Simulation summary

At the ωB97M-V//ωB97X-D3(BJ) level, the gas-phase reaction TaCl3I2 + HI → TaCl2I3 + HCl shows an Eckart tunneling correction factor for the highest transition state at 100 °C of 1.3, an Eckart tunneling correction factor for the highest transition state at 200 °C of 1.2, an Eckart tunneling correction factor for the highest transition state at 300 °C of 1.1 and an Eckart tunneling correction factor for the highest transition state at 400 °C of 1.1.